When a tetragonal PbMgO2(100) slab (#129) (8.0 Å thick) is calculated with GGA-PBE, the ionisation energy is 4.4 eV.
When a sheet of tetragonal PbF4 (#139) (thickness 1 layer) is calculated with r2SCAN+D3(BJ), the ionisation energy is 11.1 eV.
When a sheet of Sn2SeS3 (P-3m1) (2 layers) is calculated with r2SCAN+D3(BJ), the ionisation energy is 6.8 eV.
We ran GGA-PBEsol on a monoclinic HfZrO4(001) slab (#4) (15.6 Å thick) and found that its ionisation energy is 4.5 eV.
We ran r2SCAN+D3(BJ) on a sheet of In4TeSeS2 (Pm) (1 layer) (remark: doubtful) and found that its ionisation energy is 5.9 eV.
We ran GGA-PBE on a monoclinic InScO3(001) slab (#12) (13.3 Å thick) and found that its ionisation energy is 6.4 eV.
We ran PBE+D3 on a sheet of CuTe2Cl (P21/c) (2 layers) and found that its ionisation energy is 4.7 eV.
We ran GGA-PBEsol on a sheet of Janus PtSSe (thickness 1 layer) (remark: doubtful) and found that its ionisation energy is 6.1 eV.
When a sheet of α-PtO2 (#164) (layer count 4) is calculated with GGA-PBEsol, the ionisation energy is 6.9 eV.
When a wurtzite InAs(10-10) slab (#186) (7.4 Å thick) is calculated with LDA, the ionisation energy is 5.0 eV. In the lab, InAs (F-43m) shows an ionisation energy of 5.42 eV.
When a sheet of SbPO4 (P21/m) (2 layers) is calculated with r2SCAN+D3(BJ), the ionisation energy is 6.7 eV.
We ran GGA-PBEsol on a monoclinic InGaAlN3(100) slab (#4) (4.9 Å thick) and found that its ionisation energy is 5.1 eV.